First-principles data

Crystal & Space group & Case & Functional & Remark & Result \\
\hline
NbInSn & Cmcm & at the lattice parameters of ZrInSn & vdW-DF-C09 & - & density of states within about 0.2 eV of the Fermi energy 0.456 states/eV per atom \\
FeB & P$\bar{6}$m2 & - & PBEsol+SOC & - & density of states within about 0.2 eV of the Fermi energy 0.444 states/eV per atom; average band velocity magnitude at E$_{F}$ 3.609 10⁵ m/s \\
Mo4GaC2As & P-6m2 & - & DFT (r2SCAN) & - & density of states within about 0.2 eV of the Fermi energy 0.589 states/eV per atom \\
ZrMoTi2Si4 & Pm & - & hybrid DFT (HSE06) & - & density of states within about 0.2 eV of the Fermi energy 0.387 states/eV per atom \\
ordered Hf$_{3}$Te$_{0.5}$Se$_{1.5}$ & Amm2 & under biaxial strain of +1.5% in the (001) plane, other dimensions fixed & HSE06+D3(BJ) & - & density of states within about 0.2 eV of the Fermi energy 0.281 states/eV per atom; ΔE vs. the undeformed cell 9.150 meV per atom; half-trace of the in-plane stress tensor (compression negative) 4.544 GPa \\
Nb4ZnSiC2 & P-6m2 & - & DFT (LDA) & - & density of states within about 0.2 eV of the Fermi energy 0.439 states/eV per atom \\
YNiLiSi$_{2}$ & I$\bar{4}$m2 & - & optB86b-vdW & - & density of states within about 0.2 eV of the Fermi energy 0.420 states/eV per atom \\
La2Al3Si & Pmm2 & - & DFT (r2SCAN) & doubtful & density of states within about 0.2 eV of the Fermi energy 0.347 states/eV per atom \\